Computed values

compound; symmetry; method; magnetic moment [Bohr magnetons per atom]
Ti₂V₃B₂N₃; Cmmm; r2SCAN meta-GGA; 0.00
TlNbO₄; P2/c; r2SCAN meta-GGA; 0.00
Tl₂Cd₂₃Be₅S₃₀; P1; r²SCANh; 0.00
rooseveltite (bismuth(III) arsenate); -; r2SCAN meta-GGA; 0.00
Sr₂SnGe₃(PO₄)₆; P-1; r²SCANh; 0.00
Ta₄CN₃H₃; P-6m2; r2SCAN meta-GGA; 0.00
K2Ir3Sb3; P63/mcm; r²SCAN+rVV10; 0.00
HgW₇Si₁₄N₂₈; P-6; r2SCAN meta-GGA; 0.00
Ni(HCO2)2·2H2O; P21/c; r²SCAN+U; 0.00
Ta4C3; Pm-3m; r2SCAN meta-GGA; 0.00
Ti₈Os₄Ir₈Ge₃Si₅; R3m; r2SCAN meta-GGA; 0.00
LaReB₄; Pbam; r²SCAN+rVV10; 0.00